Task: estimate the BLYP result for NiCu (space group I4₁/amd, No. 141).
Answer: ΔE_f 0.05 eV per atom

Task: estimate the PET-OMat-S (machine-learned potential) result for beta-V₂N (space group P3̄1m, No. 162).
Answer: Γ-point frequency of the computational cell's topmost phonon branch 679.6 cm^-1

Task: estimate the HSEsol result for SnGe3 (space group P3m1).
Answer: density of states N(E) averaged over approximately E_F ± 0.2 eV 0.023 states/eV per atom

Task: estimate the hybrid DFT (HSE06) result for MoPt2-type VPt2 (space group Immm) (+2% biaxial strain in the (001) plane, other dimensions held).
Answer: calculated VBM–CBM gap 0.00 eV

Q: What does MACE-MPA-0 (machine-learned potential) give for Zr₅Hg (space group P4/mmm, No. 123)?
A: The min. optical phonon freq. at Γ (imag. as negative) is 53.00 cm^-1.

Task: estimate the HSE12s result for CsRb₂P (space group Fm3̄m, No. 225).
Answer: min. optical phonon freq. at Γ (imag. as negative) 58.98 cm^-1

Task: estimate the SCAN result for B₇P₂N₃Sb₂ (space group R3m, No. 160).
Answer: density of states N(E) averaged over approximately E_F ± 0.4 eV 0.135 states/eV per atom

Q: What does DFT (LDA) give for YZrIr₂Al (space group I4̄m2, No. 119) (uniaxial strain ∥ [001]: +2.4%)?
A: The calculated VBM–CBM gap is 0.00 eV.